Computed values

| Formula | Theory | Remark | Ec − EF at the interface [eV] | EF − Ev at the interface [eV] |
|---|---|---|---|---|
| PdCu3(100) on top of triclinic HfZrO4(001) [baddeleyite (001)] | r2SCAN+rVV10 with HSE06 band edges | this method failed a lab check: a barrier's change between two metals on one substrate | 1.52 | 3.85 |
| single-layer HfSe2 contacted by Zn(10-10) | r2SCAN+rVV10 with HSE06 band edges | this method failed a lab check: a barrier's change between two contacts, against spectra | 0.244 | 0.892 |